Computed values

Mg$_2$MnI$_6$, neutral $\mathrm{Vac_{Mn}}$ in a sheet, cell size N$_{atoms}$ = 36 by r²SCAN -> work function Φ 6.4 eV
Co$_7$Ga$_3$ (C2/m, no. 12) by PBEsol+DMFT -> largest screened d-shell local moment in the paramagnetic phase 1.680 μ_B, largest instantaneous d-shell magnetic moment 1.905 μ_B, quasiparticle mass renormalisation 5.232